DFT results

When V2Cu5Ni in P-4m2 is calculated with r²SCAN, the atomic volume is 11.8 A^3/atom.
We ran r²SCAN+D3(BJ) on a neutral vacant O site in Fr4IrO4 in C2/m (periodic cell with 36 atoms) (remark: not the ground state) and found that its total magnetic moment per cell is 10 Bohr magnetons and its largest single-site spin moment (m_max) is 1.347 Bohr magnetons.
We ran r²SCAN on In2GaP2Sb in Imm2 and found that its atomic volume is 26.6 A^3/atom.
We ran r²SCAN on the (010) surface plane of ordered ZnSe0.5Te0.5 in Cm (6.2 Å thick film) and found that its specific surface energy is 0.37 J/m^2.
When a Zr atom occupying a vanadium lattice site in TaV2C2 in R-3m (1 out of 14) is calculated with PBEsol, the average DOS within approximately ±0.4 eV of the Fermi level is 0.519 states/eV per atom.
We ran r²SCAN+D4 on a neutral Sb-on-In antisite in In2Ga4AlSb7 in Imm2 (28-atom cell) and found that its calculated highest occupied to lowest unoccupied eigenvalue gap is 0.000 eV.
When Zr4ZnSb in P4/mcc is calculated with PBEsol, the incompressibility is 113 GPa.
When the (100) surface plane of Fe2NiAs in I-4 (9.1 Å thick film) is calculated with r²SCAN (remark: doubtful: it includes the strain energy of another functional's geometry), the specific surface energy is 1.22 J/m^2.